Formula, System, Theory, Remark, Passivation reaction energy (negative if exothermic) exchanging atoms with orthorhombic S8 and N2 molecules (Fermi level at mid-gap of Si0.75Ge0.25) [eV]
N dangling bond (backed by two Si) with S in place of the N near the interface of nitrided SiO2 on Si0.75Ge0.25(110) strained to Si, 0.2 Å into the Si0.75Ge0.25 from interface 2, HISS, one site in one model; the defect moves or rebonds away from this site; not checked against measurements, 0.03